DFT results

rutile TiO2 [P42/mnm], Ga on Ti's site next to a vacancy of O, charge 0, spin 1/2, about C1 symmetry, nucleus: Ti with 6 O at 2.00 to 2.02 Å, with the most spin; DFT-HSE06 (remark: not checked against measurements; the defect's images may have set the spin's place); quadrupole coupling eQVzz/h of ⁴⁷Ti: 35.8 MHz; field-gradient asymmetry η: 0.10